Simulation summary

C4 Nb2 Ta1 V1 (space group No. 25); DFT-HSE06; cell volume per atom 10.5 A^3/atom
Al1 Rh3 (space group No. 139); PET-OMAD-S (machine-learned potential); cell volume per atom 13.4 A^3/atom
Na2Pd3O4 (space group Immm), +1% uniaxial strain along [001]; DFT-HSE06 (remark: doubtful: the k-points may have missed a band edge, or a crossing of bands); calculated band gap 1.95 eV
Ir1 O4 Pd1 (space group No. 65), ε_biax = +2.25% in the (001) plane; DFT-HSE06; net spin moment 0.23 μ_B/atom